DFT results

crystal  space group  case  theory  remark  result  experiment
CrSi2  P4/mmm  -  HSEsol  not the ground state  near-Fermi-level density of states (DOS, window half-width ≈ 0.2 eV) 0.170 states/eV per atom; DOS spin polarization near E_F -69.28 %; maximum atom-resolved spin moment 2.057 μB  -
LuCr2AlO6  R3  on the lattice of ScCr2AlO6  DFT-PBEsol  -  G_Hill 98.66 GPa; isotropic Young's modulus in the Voigt–Reuss–Hill (VRH) scheme 261.3 GPa; elastic constant C11 390.8 GPa; elastic constant C12 214.6 GPa; elastic constant C13 181.1 GPa; elastic constant C33 315.7 GPa  -
Ta4AuC2As  No. 187  -  optB86b-vdW  -  near-Fermi-level density of states (DOS, window half-width ≈ 0.2 eV) 0.363 states/eV per atom  -
Nb2VPt  No. 131  spin polarisation off  DFT (r2SCAN)  -  near-Fermi-level density of states (DOS, window half-width ≈ 0.4 eV) 1.109 states/eV per atom  -
Sn3S  No. 25  under biaxial strain of +3% in the (001) plane, other dimensions fixed  SCAN  doubtful: the k-mesh, or the interpolation on it, may be too coarse  near-Fermi-level density of states (DOS, window half-width ≈ 0.2 eV) 0.369 states/eV per atom; average v_F 8.224 10⁵ m/s  -
CdHg2ZnO4  Cmmm  -  SCAN  doubtful: it includes the strain energy of another functional's geometry  ΔE_f -0.72 eV/atom  -
ScPt2Pb  No. 63  -  hybrid DFT (HSE06)  -  near-Fermi-level density of states (DOS, window half-width ≈ 0.2 eV) 0.346 states/eV per atom  -
K2TlPO4  Imm2  -1.5% biaxial strain in the (001) plane  DD-RSH-CAM  -  calculated bandgap 6.62 eV  -
ZrTa7C4  Pm  -  DFT (r2SCAN)  -  mean distance d_avg of the 3 nearest atoms from the Zr site 2.271 Å  -
W4Al3  I4/mmm  -  SCAN  -  calculated bandgap 0.00 eV  -
YHfTaO6  No. 163  -  vdW-DF-cx  -  effective mass of electrons 1.09 m_e  -
gamma-FeSi2  -  +3% shear deformation between [110] and [001]  hybrid DFT (HSE06)  -  calculated bandgap 0.00 eV  unstrained FeSi2 (orthorhombic β, Cmce): band gap 0.85 eV (298 K, direct)
Zn2In2S5  R3m  -2.25% biaxial strain in the (11-20) plane  HSE06+D3  -  calculated bandgap 1.22 eV  unstrained Zn2In2S5 (IIIa, R3m): band gap 2.5 eV (300 K, direct, E perpendicular to c, reflection)
MoCo4Ni3  I4/mmm  at 6 GPa  PET-OMat-S (machine-learned potential)  -  V/N 10.9 Å³ per atom  -
W3Si2  No. 127  biaxial ε_∥ = +1%, (001) plane  hybrid DFT (HSE06)  -  V/N 14.3 Å³ per atom  -
SmSnO  P4/nmm  on the lattice of LuSnO  WC  -  near-Fermi-level density of states (DOS, window half-width ≈ 0.2 eV) 2.308 states/eV per atom; DOS spin polarization near E_F 85.37 %; maximum atom-resolved spin moment 5.170 μB  -
K2TeO4  No. 139  -  DFT-PBEsol  -  effective mass of electrons 0.64 m_e  -
FeNi3  I4/mmm  -  PBEsol+SOC  -  near-Fermi-level density of states (DOS, window half-width ≈ 0.2 eV) 0.996 states/eV per atom; maximum atom-resolved spin moment 2.741 μB; maximum absolute site-resolved orbital moment m_orb 0.057 μB  Fe0.25Ni0.75 (Pm-3m): ordered moment 3.1 μB (single crystal, for Fe, 300 K, atomically ordered, neutron scattering)
Pd2Sn  No. 36  -  DFT (r2SCAN)  -  ΔE_f -0.49 eV/atom  -
CrPt6P  P4/mmm  -  PBEsol+DMFT  -  maximum dynamically screened moment of a d shell in the paramagnetic state 3.891 μB; maximum instantaneous local moment of a d shell 4.049 μB  -
CaAsF  No. 63  -  SevenNet-l3i5 (machine-learned potential)  doubtful: it relaxed to a cell whose proportions differ from the given one's by over 8%  K_0 54 GPa  -
Cu4ZnCdO8  No. 216  -  hybrid DFT (HSE06)  -  calculated bandgap 1.32 eV  -
C28H30O2S2  No. 2  under 2 GPa pressure  HSE06+D3  -  calculated bandgap 1.30 eV  -
Sb4SSeTe4  No. 8  -  r2SCAN+D3(BJ)  -  effective mass of electrons 0.14 m_e  -
Mn2FeCoNi2  No. 156  +1.5% shear deformation between [11-20] and [1-100]  DFT (r2SCAN)  -  net spin moment 2.25 μB per atom  -
BeCd3Te4  No. 121  -  PET-MAD-S 1.6 (machine-learned potential)  -  V/N 31.4 Å³ per atom  -
TiN  No. 187  using the MoN cell parameters  DFT (r2SCAN)  -  v_L (polycrystal) 9.493 km s⁻¹; polycrystalline transverse sound velocity 5.727 km s⁻¹; Debye temperature Θ_D from the average sound velocity 871.7 K  unstrained TiN (Fm-3m): longitudinal speed of sound 9.4 km/s (Brillouin scattering), transverse speed of sound 5.72 km/s (Brillouin scattering); unstrained TiN (rock-salt (B1), Fm-3m): Debye temperature 636 K
Nb2Ru  No. 164  -  DFT (r2SCAN)  -  near-Fermi-level density of states (DOS, window half-width ≈ 0.2 eV) 0.424 states/eV per atom  -
VFeIrNi  Pmmm  -  DFT (r2SCAN)  doubtful  calculated bandgap 0.00 eV  -
Fe2Co5Zn  No. 139  -  DFT-PBEsol  -  theoretical density 8.923 g cm⁻³; mean nearest-neighbour distance 2.410 Å; cell parameter a 3.975 Å; lattice parameter c 11.11 Å; mean distance d_avg of the 12 nearest atoms from the Co site 2.549 Å  -
Pr2HfN2S2  No. 139  -  hybrid DFT (HSE06)  -  maximum atom-resolved spin moment 1.895 μB  -
Ti4Mn3Ru  No. 47  -  MVS  doubtful  net spin moment 0.35 μB per atom  -